First-principles data

compound & case & theory & K$_{0}$ [GPa] & expt. \\
\hline
4H-SiC & P63mc symmetry prior to optimization & MEAM (force field) & 230 & bulk modulus = 220 GPa (4H, 300 K) \\